bare Al(111), reaction F* + SiF3* → SiF4 (ligand's removal by a reducing agent's fragment; following SiF4 → SiF3* + F*; the grafted Si is bonded to one Al of the surface), 1.10 nm² cell by rev-vdW-DF2//r²SCAN+rVV10 (remark: not checked against measurements; other bonds change too; the reference surface isn't in its lowest form) → ΔE to the non-interacting products (reaction energy) 0.24 eV, ΔE_rxn (adsorbed products, before desorption) 0.00 eV, energy needed to release the adsorbed product into the gas phase 0.24 eV
(0001) face of 4H-SiC with one hydrogen atom bonded to every surface silicon atom, etch step (*C)3Si• + ClF3(g) → (*C)3SiF + ClF2(g) (the dangling bond taking F from ClF3), computational cell spanning 0.98 nm² in the surface plane by r²SCAN+rVV10 (remark: not checked against measurements; a structure isn't fully relaxed; on the hexagonally stacked one of this polytype's two terraces) → ΣE(isolated products) − ΣE(isolated reactants) -4.56 eV
diamond(111) surface with a full monolayer of H, one per top C atom, etch step (*C)3CH + H2O(g) + H2O(g) → (*C)3C(OH) + H2(g) + H2O(g) (H2O replacing H, with a second H2O as the proton's relay), computational cell spanning 0.88 nm² in the surface plane by rev-vdW-DF2//r²SCAN+rVV10 (remark: not checked against measurements) → ΣE(isolated products) − ΣE(isolated reactants) 0.79 eV
reaction Rh(acac)(cod)* + O* → Rh(acac)* + cyclo[CH(O)CH2CH2CHCHCH2CH2CH]* on Rh(100), acac: acetylacetonate, cod: 1,5-cyclooctadiene by RPBE//rev-vdW-DF2 (remark: this method puts whole depositions too far uphill) → reaction energy for separately adsorbed reactants and products 0.65 eV
the reaction Al(N(CH3)2)Cl* → AlCl* + N(CH3)2* on Al-terminated Ni2Al3(10-11) by r²SCAN+rVV10//rev-vdW-DF2 (remark: this method puts whole depositions too far uphill) → reaction energy for separately adsorbed reactants and products -0.10 eV
N2H4(a) → NH2NH(a) + H(a) on the Pt(111) facet by r²SCAN+rVV10//rev-vdW-DF2 (remark: not checked against measurements) → reaction energy for separately adsorbed reactants and products -0.27 eV
the reaction CpH* → (Cp)* + H* on Cu(111) by r²SCAN+rVV10//rev-vdW-DF2 (remark: not checked against measurements) → reaction energy for separately adsorbed reactants and products -0.57 eV
Ru(C2H5)Cl(CO)3* + H* → RuCl(CO)3* + C2H6* on RuAl(110) (Al/Ru termination) by RPBE//rev-vdW-DF2 (remark: this method puts whole depositions too far uphill; a ligand is bound by another atom than usual) → reaction energy for separately adsorbed reactants and products -0.11 eV
reaction CH3OH* + O* → CH3O* + OH* on Mo(110) precovered with 6.2 O per nm², 1.12 nm² of surface per periodic cell by rev-vdW-DF2 (remark: not checked against measurements) → reaction energy for separately adsorbed reactants and products -0.51 eV
Si(111) whose top-layer Si atoms each carry one H, etch step (*Si)SiF3 + F(g) → *Si• + SiF4(g) (F• breaking the last Si-Si back bond), simulation cell with a 1.15 nm² cross-section parallel to the surface by rev-vdW-DF2//r²SCAN+rVV10 (remark: not checked against measurements; its electronic state is in doubt) → energy of reaction from the isolated reactants to the adsorbed products, without desorption -4.03 eV, energy of the desorbed gaseous product relative to its adsorbed state 0.20 eV
reaction Al(C2H5)3I(a) + Cu(a) → Al(C2H5)2I(a) + Cu(C2H5)(a) on Al/Cu-terminated (001) η2-CuAl (axis setting b < c < a) by optB88-vdW//rev-vdW-DF2 (remark: this method puts whole depositions too far uphill) → reaction energy for separately adsorbed reactants and products -0.71 eV
hydrogenated amorphous silicon carbide (a-SiC:H, 42 at.% H, Si40C44H60 cell), reaction Si-C + HCl → Si-Cl + H-C of one molecule with one Si-C bond, one selected 1.88 Å bond with a low TS, the attacked Si bonded to 3 C and 1 Si, the leaving C bonded to 2 H and 2 Si at 111°, 111° and 112° to the bond by r²SCAN on r²SCAN+rVV10 geometries (remark: the same calculation in r2SCAN+rVV10 missed its lab check on reaction energies; the glass is a bond-switching model) → overall reaction energy from the free gas molecule and guest-free glass to the product (negative if downhill) -0.41 eV